{"formula": "ordered Cs0.5Na0.5Cl", "sg": "Cmcm, orthorhombic", "xc": "r2SCAN", "m_e* [m₀]": 0.43}
{"formula": "fluorite-type PtSn2", "case": "(001) plane strained biaxially by -0.8%", "xc": "PBE", "remark": "without LO-TO splitting", "top zone-centre optical mode [1/cm]": 139}
{"formula": "Sn6S (tin sulfide)", "sg": "P-31c, trigonal", "case": "(0001) plane strained biaxially by -1%", "xc": "GFN1-xTB (tight binding)", "strain-induced change in total energy [meV per atom]": 3.107, "mean in-plane stress (negative in compression) [GPa]": -2.738}
{"formula": "Cu2OSe", "sg": "R-3m, rhombohedral", "xc": "PBE", "DOS near E_F (about ±0.2 eV) [states/eV per atom]": 0.454, "Fermi velocity averaged over the Fermi surface [10⁵ m/s]": 5.157}
{"formula": "ordered Ti0.75Zr0.25Se1.5Te0.5", "sg": "Pm, monoclinic", "xc": "PBE+D3(BJ)", "volumetric mass density [g cm⁻³]": 5.868, "mean nearest-neighbor separation [Å]": 2.594, "cell parameter a [Å]": 6.240, "unit cell dimension b [Å]": 3.581, "lattice parameter c [Å]": 12.21, "conventional-cell β [deg]": 90.08}
{"formula": "ordered NaTa0.5Nb0.5O3", "sg": "R3, rhombohedral", "case": "uniaxial ε_[0001] = +1.5%, ε_⊥ = 0", "xc": "PBE", "calculated lowest direct band-gap energy E_dir [eV]": 2.821}
{"formula": "intermetallic FeCoPdNi", "sg": "Pmmm, orthorhombic", "xc": "PBEsol", "DOS near E_F (about ±0.2 eV) [states/eV per atom]": 0.755, "spin polarization ratio near the Fermi energy [%]": -62.11, "highest spin moment of any atom [μ_B]": 2.905}
{"formula": "intermetallic BeFeNi2", "sg": "P4/mmm, tetragonal", "case": "(001) plane strained biaxially by +0.75%", "xc": "PBE", "net spin moment [μB per atom]": 0.80}
{"formula": "Cd2SnMgO4 (cadmium tin magnesium oxide)", "sg": "Pmm2, orthorhombic", "case": "(001) plane strained biaxially by -0.8%", "xc": "PET-MAD-S 1.6 (machine-learned potential)", "V/N [A^3/atom]": 15.5}
{"formula": "AlBN2", "sg": "P3m1", "xc": "r2SCAN", "m_e* [m₀]": 0.49}
{"formula": "Ga2InN3 (gallium indium nitride)", "sg": "P-3m1, trigonal", "xc": "CHGNet 0.3.0 (machine-learned potential)", "V/N [A^3/atom]": 10.8}
{"formula": "BiSbTe3", "sg": "Cc, monoclinic", "case": "under 0.5 GPa pressure", "xc": "HSE06@PBE", "calculated energy gap [eV]": 0.42}